Calculated properties

We ran r²SCAN+rVV10 on the AsGeTe$_{3}$ (10-2) surface (P2$_{1}$/m, #11) and found that its surface energy is 0.3 J/m2.
We ran r²SCAN+rVV10 on the (10-1) surface of Nd2Er3Te6 (C2/m) and found that its work function is 3.3 eV.
We ran r2SCAN on Al$_{6}$O$_{11}$Sr$_{2}$ (Pnnm, #58) and found that its bulk modulus is 123 GPa.
We ran strained cells' stresses (r²SCAN+rVV10) on Hg$_{3}$MgS$_{4}$ (I-42m, #121) (temperature: 900, bands: hse06, carriers: electrons, doping: 19) and found that its longitudinal modulus, as AMSET was given it is 81 GPa.
We ran Boltzmann equation in r²SCAN+rVV10 on BiO2 (C2/c) and found that its share of the lattice thermal conductivity that is tunnelling between modes at 300 K by the Boltzmann equation in r2SCAN is 5.54 %, its ratio of the best direction's lattice thermal conductivity to the worst's at 300 K by the Boltzmann equation in r2SCAN is 1.73, its lattice thermal conductivity in its worst direction at 300 K by the Boltzmann equation in r2SCAN is 3.79 W/(m K), its mean width of the phonons, as a share of their frequency, at 300 K by the Boltzmann equation in r2SCAN is 2.03 %, its mean lattice thermal conductivity at 300 K by the Boltzmann equation in r2SCAN is 4.92 W/(m K) and its mean lattice thermal conductivity in r2SCAN with dispersion forces at 300 K in grains of 20 nm is 2.45 W/(m K).
When BeK$_{4}$P$_{2}$ (R-3m, #166) is calculated with r2SCAN, the net magnetic moment is 0.0 μB/atom.
We ran Boltzmann equation in r²SCAN on Ba(BF4)F (Pmn21) and found that its mean width of the phonons, as a share of their frequency, at 300 K by the Boltzmann equation in r2SCAN is 19.34 %.
When Cs$_{2}$O$_{5}$Os (Fmm2, #42) is calculated with r2SCAN, the theoretical least direct gap is 2.33 eV and the theoretical band gap with spin-orbit coupling is 2.09 eV.
We ran PBEsol on AuGa$_{3}$Y$_{2}$ (P3m1, #156) and found that its volume is 20 Å³/atom.
When O$_{10}$Sn$_{4}$Ti (P-42$_{1}$m, #113) is calculated with r²SCAN+rVV10, the bulk modulus is 216 GPa.
When In$_{2}$O$_{7}$V$_{2}$ (Fd-3m, #227) is calculated with HSE06, on the structure from r²SCAN+U, the electronic permittivity is 6.09.
We ran r²SCAN+rVV10 on Be$_{2}$Ge$_{2}$P$_{3}$Sb (C2, #5) and found that its net magnetic moment is 0.0 μB/atom.
When AgCoF$_{5}$ (C2/c, #15) is calculated with r²SCAN+U, the largest atomic moment is 3.05 μB, the magnetisation is 0.00 T and the lead of parallel spins over the best other order is -120 meV per magnetic atom.
We ran r2SCAN on AlCu$_{3}$Se$_{4}$ (I-42m, #121) and found that its volume is 21 Å³/atom.
We ran r2SCAN on Cu2HgSiTe3Se (Cm) and found that its lattice thermal conductivity in its best direction at 300 K by the Boltzmann equation in r2SCAN is 1.75 W/(m K).
We ran anisotropic Eliashberg theory in r²SCAN on Sr2Mg5Ag5 (Pmmm) and found that its superconducting temperature by anisotropic Eliashberg theory in r2SCAN, with any correction for spin-orbit coupling is 0.0 K.